hafnium oxide [Pca2_1], yttrium substituting for hafnium neighboring fluorine substituting for oxygen (Y(Hf)–F(O)), charge +1, spin 1/2, on the O site with 3 Hf at a mean 2.10 Å, about C1 symmetry, nucleus: F with 2 Hf at 2.18 to 2.23 Å, 1 Y at 2.20 Å and 1 O at 2.40 Å, part of the defect, 3.16 Å from the atom with the most spin / PBEsol on HSE06 geometries (remark: the electron may be partly the host's own) / net spin on the atom (in its Voronoi cell) 0.000 electrons
3C-silicon carbide [F-43m], rhodium substituting for silicon (Rh(Si)), 3C polytype, charge 0, spin 1/2, about C3v symmetry, nucleus: Si with 4 C at 1.86 to 1.89 Å, 3.1 Å from the atom with the most spin, mean of 3 alike / PBEsol on HSE06 geometries / net spin on the atom (in its Voronoi cell) 0.010 electrons